Simulation summary

Crystal, Space group, Method, Remark, Result
rhombohedral CuGePTe (01-12) surface, R3m, RPBE, relaxed again to a volume 8% larger than its try's, adsorption energy of CO by RPBE -0.53 eV; adsorption energy of COOH by RPBE -0.77 eV; adsorption energy of CO less that of COOH by RPBE 0.24 eV
tetragonal ZrMoN (001) surface, P4/nmm, RPBE, -, adsorption energy of CO by RPBE -0.523 eV
orthorhombic Sn3Se (010) surface, Pmm2, RPBE, relaxed again to a volume 9% larger than its try's, adsorption energy of CO by RPBE -0.01 eV
orthorhombic ordered Hf1.5Ti0.5N, Amm2, RPBE, −3.08 eV on another face, adsorption energy of CO by RPBE -2.187 eV